First-principles data

BBr insertion into H3C-GeH3 by CCSD(T) at the basis limit → insertion TS energy relative to isolated reactants 112.40 kJ/mol, overall reaction energy -275.21 kJ/mol, singlet–triplet gap of the inserting species 227.57 kJ/mol
the insertion of CF2 into H3Si-NH2 by CCSD(T) (PySCF, basis: cc-pV(T+d)Z) → insertion TS energy relative to isolated reactants 19.61 kJ/mol
BF insertion into H3CH2Si-OH by ωB97M-V (PySCF) → insertion TS energy relative to isolated reactants 24.48 kJ/mol
the insertion of SnClBr into H3Si-SiH3 by ωB97M-V (Psi4) → insertion TS energy relative to isolated reactants 147.24 kJ/mol
Al(SiH3) insertion into H3Si-SiH2Cl by CCSD(T) at the basis limit → insertion TS energy relative to isolated reactants 17.85 kJ/mol, overall reaction energy -125.89 kJ/mol, singlet–triplet gap of the inserting species 142.10 kJ/mol
the insertion of CF2 into H3CH2Si-NH2 by CCSD(T) at the basis limit → insertion TS energy relative to isolated reactants 9.27 kJ/mol, overall reaction energy -162.35 kJ/mol
BF insertion into FH2Si-OH by ωB97M-V (PySCF) → insertion TS energy relative to isolated reactants 21.24 kJ/mol
CHF insertion into H3Si-GeH3 by CCSD(T) at the basis limit → insertion TS energy relative to isolated reactants 6.61 kJ/mol, overall reaction energy -317.70 kJ/mol, singlet–triplet gap of the inserting species 66.52 kJ/mol
the insertion of AlH into H3C-SiH2CH3 by CCSD(T) at the basis limit → insertion TS energy relative to isolated reactants 126.33 kJ/mol, overall reaction energy -105.95 kJ/mol
BF insertion into H3CH2Si-NH2 by ωB97M-V (PySCF, def2-TZVPD) → insertion TS energy relative to isolated reactants 18.77 kJ/mol
Al(OH) insertion into H3Si-SiHCl2 by CCSD(T) at the basis limit → insertion TS energy relative to isolated reactants 119.20 kJ/mol, overall reaction energy -66.60 kJ/mol
insertion reaction of BF with the H3Si-Cl bond by MP2 (PySCF) → insertion TS energy relative to isolated reactants 52.99 kJ/mol
the insertion of AlCl into ClH2Si-Cl by CCSD(T) at the basis limit → insertion TS energy relative to isolated reactants 77.24 kJ/mol, overall reaction energy -120.88 kJ/mol
GaF insertion into H3CH2Si-OH by CCSD(T) at the basis limit → insertion TS energy relative to isolated reactants 145.44 kJ/mol, overall reaction energy 35.39 kJ/mol
the insertion of BF into Cl2HSi-Cl by CCSD(T) at the basis limit → insertion TS energy relative to isolated reactants 48.97 kJ/mol, overall reaction energy -163.30 kJ/mol
BF insertion into H3CH2Si-GeH3 by ωB97M-V (PySCF) → insertion TS energy relative to isolated reactants 95.66 kJ/mol